First-principles data

When C on S's site in 2H-WS2 (space group P63/mmc) (net spin 0 μB at charge 0 and 1 μB at charge -1) is calculated with DFT-HSE06, the (-/0) acceptor level above the valence band is 0.51 eV and the (-/0) acceptor level below the conduction band is 1.01 eV.
When one impact of a neutral 50 eV Ar atom on Cl-Si(111) with one Si-Cl bond on each topmost Si atom (incidence normal to the surface, impact site 0.1 Å from the uppermost Si atom, passing 0.10 Å from Cl sitting 2.1 Å above the top and 0.10 Å from Si sitting at the top, target at 0 K, depths relative to the host's topmost atom, positive down) is calculated with r2SCAN molecular dynamics (remark: one trajectory, not a mean), the kinetic energy of the impinging particle at a simulation time of 0.8 fs is 50.01 eV, the kinetic energy of the impinging particle at a simulation time of 5 fs is 49.94 eV, the kinetic energy of the impinging particle at a simulation time of 9.2 fs is 48.94 eV, the kinetic energy of the impinging particle at a simulation time of 13.5 fs is 41.99 eV, the kinetic energy of the impinging particle at a simulation time of 18.8 fs is 12.19 eV and the kinetic energy of the impinging particle at a simulation time of 20.1 fs is 6.13 eV.
We ran HSE06 on r2SCAN geometries on the recoil ejection of Cl from the surface of initially bare amorphous HfO2, then with 0.8 HCl per nm² added (topmost Cl, bonded to 1 surface Hf atom, initial velocity along the outward normal, 1.19 nm² supercell, T = 0 K) (remark: not checked against measurements; a learned potential made the glass) and found that its unrelaxed binding energy of Cl (cost of removal as a neutral atom, all atoms fixed) is 5.42 eV.
We ran PBEsol ΔSCF on r2SCAN+rVV10 geometries on an Al atom (in CH3AlCl; bonded to C and Cl, and to N and Ti of the surface) of the adsorbed product of the step AlMe2Cl → AlMeCl* + Me* on clean TiN(100) surface (surface coverage 0.86 nm⁻²) (remark: not checked against measurements; the program warned about the relaxation's electronic state; the product may have lower forms) and found that its ΔBE(Al 2p3/2) vs. Al bonded to 2 C and Cl in AlMe2Cl(g) (adsorbate-free surface work function added) is -4.51 eV.